DFT results

S vacancy near the interface of amorphous HfO₂ on single-layer WS₂, depth 1.5 Å in the WS₂ monolayer from interface 2, 3 W neighbours
functional: HISS
remark: one site in one model; one charge is only metastable; the same calculation in HSE06 missed its lab check
ε(-1/-2) − E_VBM (monolayer WS₂): 2.29 eV